When the reaction Al-O + HBr → Al-Br + H-O of one molecule with one Al-O bond in amorphous Al3O3N (at one 1.95 Å bond picked for a low transition state, with the attacked Al bonded to 4 O and 1 N, and the leaving O to 3 Al at angles of 109° and 138° to the bond, in the product) is calculated with r2SCAN+rVV10 (remark: a learned potential made the glass; other bonds change too; the molecule falls apart with no barrier), the Bader charge of the attacked Al is 2.47 e, the Bader charge of the leaving O is -1.53 e, the Bader charge of the molecule's Br is -0.78 e and the Bader charge of the transferred H is 0.63 e.